Simulation summary

With r²SCAN+rVV10, we obtain for wurtzite AlN containing 33.3 at.% scandium relative to total cations ((0001) film, biaxial strain ε = +2%, one quasi-random cation arrangement in an Al32Sc16N48 cell) a mean Bader net atomic charge on aluminum of 2.49 e, a mean Bader net atomic charge on scandium of 1.89 e and a mean Bader net atomic charge on nitrogen of -2.29 e. Calculations on rs-Al0.67Sc0.33N with 16.7 cation% Y (0 GPa, Al24Sc16Y8N48 quasirandom supercell, single configuration) with r²SCAN+rVV10 yield a mean Bader net atomic charge on aluminum of 2.50 e, a mean Bader net atomic charge on scandium of 1.89 e, a mean Bader net atomic charge on yttrium of 1.96 e and a mean Bader net atomic charge on nitrogen of -2.21 e. Calculations on wurtzite Al0.75Sc0.25N with Be on 18.8% of the cation sites and compensating vacancies on 6.25% of the N sites (stress-free, one quasi-random Al27Sc12Be9N45 cell) with r²SCAN+rVV10 yield a mean Bader net atomic charge on aluminum of 2.49 e, a mean Bader net atomic charge on beryllium of 1.72 e, a mean Bader net atomic charge on scandium of 1.89 e and a mean Bader net atomic charge on nitrogen of -2.34 e. Calculations on In-substituted AlN in the layered hexagonal phase, kept flat, with In at 33.3% cation-site occupancy (wz (0001) in-plane lattice, ε∥ = +1%, 1 SQS, Al32In16N48) with r²SCAN+rVV10 yield a mean Bader net atomic charge on aluminum of 2.51 e, a mean Bader net atomic charge on indium of 1.62 e and a mean Bader net atomic charge on nitrogen of -2.21 e.